| Formula | Symmetry | System | Method | Atomic volume [A^3/atom] |
|---|---|---|---|---|
| RhC₆N₆H₃ | P-31m | - | DFT (PBEsol) | 13.8 |
| TiMnFe₂Ir₂Al₂ | P-4m2 | P-4m2 order with 67% unlike pairs | PET-OMat-S (machine-learned potential) | 13.1 |